{"compound": "TaIr", "space_group": "Pmma", "system": "Nb substituting for Ta (site 2 of 2), 16.7% Nb", "method": "r2SCAN+SOC", "density of states within about 0.4 eV of the Fermi level [states/eV per atom]": 0.750}